1. rhombohedral Li2TlBiBr6 (R-3): GAM (remark: without LO-TO splitting) highest zone-center phonon 211 cm⁻¹
2. Y2PtNi (P4/mmm): MACE-MPA-0 (machine-learned potential) volume 20.6 Å³ per atom
3. orthorhombic NbRu (Pmmn): BLYP density of states within about 0.4 eV of the Fermi level 1.216 states/eV per atom
4. Cd2GeSiAs4 (I-4), at 3 GPa: PBEsol theoretical smallest direct gap 0.400 eV
5. BSiPN4 (R3): PBEsol+D3 (remark: without LO-TO splitting) highest zone-center phonon 1385 cm⁻¹
6. CrFe4Pt (F-43m): PET-OMat-S (machine-learned potential) shear modulus (Hill average) 91.66 GPa, Young's modulus (Hill average) 227.3 GPa, elastic constant C11 253.0 GPa, elastic constant C12 92.15 GPa, elastic constant C44 100.0 GPa, Poisson's ratio (Hill average) 0.240
7. trigonal Hf3Si5C8 (P3m1): AK13 electron effective mass 0.49 electron masses
8. monoclinic WO3 (P2_1/c), +2% uniaxial strain along [010]: r2SCAN (remark: doubtful: the cells may differ in a second way, such as a distortion that only some of them made, so their differences needn't come from the stated change; without LO-TO splitting) highest zone-center phonon 1074 cm⁻¹
9. Ta3Mo2Rh (P4/mmm): HSE06 volume 16.3 Å³ per atom
10. cubic ordered Mg0.75Hg0.25Te (P-43m): HSE06 theoretical band gap 1.95 eV
11. rhombohedral ordered Ge0.125Si0.875C (R3m): HSE06 theoretical smallest direct gap 3.972 eV, hole mass (harmonic mean over directions) 0.588 m_e
12. hexagonal Zr2HfN (P6_3/mmc): PBEsol (remark: without LO-TO splitting) highest zone-center phonon 501 cm⁻¹
13. monoclinic AlInSi2S6 (Cm): rVV10 mean distance from In to its 4 nearest neighbours 2.765 Å, mean distance from Al to its 4 nearest neighbours 2.463 Å
14. Ca5Mg (P4/mmm): PET-OMat-S (machine-learned potential) volume 38.7 Å³ per atom
15. Ge2SSe (R-3m): r2SCAN density 5.107 g/cm³, mean distance to the nearest neighbour 2.734 Å, lattice constant a 3.893 Å, lattice constant c 19.05 Å, mean distance from the Ge site to its 6 nearest neighbours 2.752 Å
16. RbLi2InBr5Cl (P1): r2SCAN electron effective mass 0.78 electron masses
17. hexagonal Ca2PdCuP2 (P-6m2): HSE06 density of states within about 0.2 eV of the Fermi level 0.163 states/eV per atom
18. tetragonal YCuNiB2C (I-4m2): LAK formation energy -0.38 eV per atom
19. tetragonal ordered SrSe0.8Te0.2 (I4/m): WC (remark: doubtful: it includes the strain energy of another functional's geometry) formation energy -2.00 eV per atom
20. CuSnPTe (R3m): PBEsol bulk modulus 63 GPa
21. orthorhombic Ti2Nb2CN3 (Amm2): optB88-vdW (remark: doubtful: it includes the strain energy of another functional's geometry) formation energy -1.15 eV per atom
22. cubic IrBiS (P2_13): PBEsol bulk modulus 146 GPa
23. tetragonal Sn2PbSSeTe (I4mm): r2SCAN (remark: doubtful: the gap is so narrow that the bands may be inverted) electron effective mass 0.18 electron masses
24. tetragonal AlB4N5 (I-4m2), -0.75% biaxial strain in the (001) plane: TPSS volume 6.7 Å³ per atom